First-principles data

fourth transition state for breaking the Ti-O bond of Ti(OH)F$_2$-OTi(OH)$_3$ by HF$_2$⁻ in water, with Ti(OH)F$_2$-OTi(OH)$_3$ as a cluster model of TiO$_2$, 3 further explicit waters, etchant at 1 mol/L, a path on which the metal first binds the new group; at this point: Ti-O breaks by B3LYP-D4/C-PCM -> Ti-O distance (bond to the leaving group) 3.054 Å, magnitude of the imaginary frequency 66 cm-1